[RPBE//rev-vdW-DF2] orthorhombic nickel monosilicide(0 1 1) surface [Pnma, no. 62], outer planes as cut: Si2/Ni2/Ni2/Si2 at depths of 0.0/0.8/1.1/1.9 Å, axes: 5.2 × 3.4 × 5.6 Å (remark: not checked against measurements): surface energy = 1.4 J/m²
[r2SCAN on r2SCAN+rVV10 geometries] slab model of the tetragonal HfO2 (100) surface (P42/nmc, free-standing, 8 cation layers), top and bottom surfaces each with 3 NH3 added per 37 Å², Miller indices of the 3.6 × 3.6 × 5.2 Å cell (remark: not checked against measurements): surface energy (mean of both faces, relative to the crystal and free NH3 at 0 K) = 0.3 J/m², ΔE vs. bulk m-phase (P21/c) and free NH3 at 0 K = 233.1 meV per cation, polymorph energy of the bulk from which the slab was cut, measured from the monoclinic (P21/c) bulk = 147.5 meV per cation
[LDA on r2SCAN+rVV10 geometries] unsupported (-101) nanosheet comprising 6 cationic layers of m-ZrO2 (P21/c), clean surface (remark: not checked against measurements): surface energy (mean of both faces) = 1.5 J/m², relative energy with the bulk monoclinic (P21/c) phase set to zero = 537.4 meV per cation, unsigned vacuum potential jump ΔV_vac between opposite faces = 0.00 eV
[one-shot HSE06 on r2SCAN+rVV10 orbitals and geometries] freestanding anatase-phase (I41/amd) TiO2 nanosheet with (101) faces and 6 cation layers, clean surface (remark: not checked against measurements): surface energy (mean of both faces) = 0.6 J/m²
[PBEsol on r2SCAN+rVV10 geometries] a free-standing (001) film of 3 cation layers cut from tetragonal (P42/nmc) Hf0.5Zr0.5O2, indexed on a 3.6 × 3.6 × 5.2 Å cell, Hf and Zr in alternate planes, bare (remark: not checked against measurements): surface energy (mean of both faces) = 1.3 J/m², relative energy with the bulk monoclinic (P21/c) phase set to zero = 826.3 meV per cation, polymorph energy of the bulk from which the slab was cut, measured from the monoclinic (P21/c) bulk = 106.7 meV per cation, unsigned vacuum potential jump ΔV_vac between opposite faces = 0.01 eV
[HSE06 on r2SCAN+rVV10 geometries] free-standing θ-Al2O3(100) slab (C2/m) with 3 cation layers, Miller indices referred to a 11.8 × 2.9 × 5.6 Å cell, clean surface (remark: not checked against measurements): surface energy (mean of both faces) = 1.0 J/m², energy relative to the bulk α (corundum, R-3c) phase = 383.7 meV per cation, energy of the crystal that it was cut from relative to the bulk α (corundum, R-3c) phase = 44.9 meV per cation, unsigned vacuum potential jump ΔV_vac between opposite faces = 2.69 eV
[RPBE//rev-vdW-DF2] orthorhombic titanium monosilicide(2 0 1) surface [Pnma, no. 62], outer planes as cut: Si/Si/TiSi/Ti at depths of 0.0/0.3/0.9/1.5 Å, axes: 6.5 × 3.6 × 5.0 Å (remark: not checked against measurements): surface energy (at mid-range chemical potentials) = 2.0 J/m²
[HSE06 on r2SCAN+rVV10 geometries] free-standing (110) film of 3 cation layers cut from zinc blende (F-43m) GaN, Miller indices referred to a 4.5 × 4.5 × 4.5 Å cell, clean surface (remark: not checked against measurements): surface energy (mean of both faces) = 2.0 J/m², total energy with respect to the bulk wurtzite structure (space group P63mc) = 1216.6 meV per cation, energy of the crystal that it was cut from relative to the bulk wurtzite (P63mc) phase = 18.1 meV per cation, unsigned vacuum potential jump ΔV_vac between opposite faces = 0.00 eV
[r2SCAN+rVV10 on rescaled PBEsol geometries] RuAl [Pm-3m], (5 -1 1) surface, unreconstructed, vicinal to Al-ended (100), lowest-energy edge termination in PBEsol at midway chemical potentials, whose least coordinated atom is Al with 6 neighbours, stoichiometric (remark: not checked against measurements): surface energy (chemical potentials midway between the pure elements' limits) = 2.0 J/m²
[r2SCAN on r2SCAN+rVV10 geometries] free-standing β-Ga2O3 (010) slab (C2/m phase) with 10 cation layers, top and bottom surfaces each with 4 H2O added per 69 Å², Miller indices of the 12.2 × 3.0 × 5.8 Å cell (remark: the same calculation in r2SCAN+rVV10 missed its lab check): surface energy (mean of both faces, relative to the crystal and free H2O at 0 K) = 0.0 J/m², ΔE_ads per H2O vs. the bare slab (exothermic if negative) = -1.610 eV